1. MgPd$_{3}$As (Pnma): r2SCAN+rVV10 shear modulus 26 GPa, Young's modulus 73 GPa
2. Fe$_{3}$Ir$_{4}$ (107) (I4/mmm): DFT-r2SCAN surface energy 2.35 J/m2
3. NdYBr$_{3}$ (C2/m): r2SCAN+rVV10 lattice thermal conductivity along a at 300 K by the Boltzmann equation in r2SCAN 1.29 W/(m K), lattice thermal conductivity along b at 300 K by the Boltzmann equation in r2SCAN 4.08 W/(m K), lattice thermal conductivity along c at 300 K by the Boltzmann equation in r2SCAN 1.55 W/(m K), free path beyond which half of the heat is carried at 300 K by the Boltzmann equation in r2SCAN 21.0 nm, mean lattice thermal conductivity with one isotope of each element at 300 K by the Boltzmann equation in r2SCAN 2.54 W/(m K), share of the heat-carrying phonons' scattering that is by four-phonon collisions at 300 K by the Boltzmann equation in r2SCAN 8.0 %
4. Pb5Bi2Te8 (P-3m1), (0001) surface: r2SCAN+rVV10 surface energy 0.15 J/m2
5. wurtzite AlN (P63mc): DD-RSH-CAM theoretical band gap 6.47 eV [lab value: band gap = 6.2 eV (adamantine, 300 K)]
6. Ge$_{3}$Te$_{4}$ (R-3m): Boltzmann equation in r2SCAN+rVV10 (remark: without scattering by electrons; metallic, and in good metals electrons carry most of the heat; the lattice part leaves out scattering by electrons, so may be too high) electronic thermal conductivity by Wiedemann Franz at 300 K (r2SCAN) 10.00 W/(m K), ratio of the lattice thermal conductivity in r2SCAN with dispersion forces at 300 K in the best direction to that in the worst 4.31, lattice thermal conductivity in its worst direction at 300 K by the Boltzmann equation in r2SCAN 0.56 W/(m K)
7. CaCoTi(PO$_{4}$)$_{3}$ (R3c): r2SCAN+U bulk modulus 135 GPa
8. Tb$_{2}$Al (210) (Pnma): DFT-r2SCAN work function 3.51 eV
9. Ra$_{2}$Ge (Fm-3m): DFT-r2SCAN shear modulus 11 GPa, Young's modulus 28 GPa
10. Fe$_{2}$AlB$_{2}$ MAB phase: DFT-r2SCAN formation energy -0.32 eV/atom
11. LaMoO$_{3}$ (Pnma), temperature: 300: Boltzmann equation in r2SCAN+U mean width of the phonons, as a share of their frequency, in r2SCAN+U at 300 K 2.2 %, share of the lattice thermal conductivity that is tunnelling between modes at 300 K by the Boltzmann equation in r2SCAN+U 7.16 %
12. α-La$_{2}$S$_{3}$: AMSET without the carriers' screening of phonons (r2SCAN's bands fitted to HSE06's, with spin-orbit coupling) mobility of holes at 900 K by AMSET 2 cm²/(V s), peak power factor with holes at 900 K by AMSET 4.3 μW/(cm K²), Seebeck coefficient with 10¹⁹ holes per cm³ at 900 K by AMSET 523 μV/K, peak figure of merit with holes at 900 K for an assumed lattice 0.32, mobility of holes at 900 K by AMSET along the second-best axis 2 cm²/(V s), rate at which polar phonons scatter holes in the pure crystal at 900 K 662.0 per ps
13. AgBiOTe (P4/nmm): r2SCAN+rVV10 density 9.17 g/cm³, energy above competing phases 9 meV/atom, cohesive energy 3.42 eV/atom
14. Sc$_{5}$Ir$_{4}$Si$_{10}$ (P4/mbm): DFT-r2SCAN root-mean-square Fermi velocity 3.72 10⁵ m/s, plasma frequency along a 1.93 eV, plasma frequency along b 1.93 eV, plasma frequency along c 4.08 eV
15. Cd$_{2}$ZnSe$_{2}$S (Cm): DFT-HSE06 theoretical least direct gap 1.87 eV, theoretical band gap with spin-orbit coupling 1.78 eV
16. orthorhombic IrBi3 (Pnma, no. 62): DFT-r2SCAN volume 28.9 Å³/atom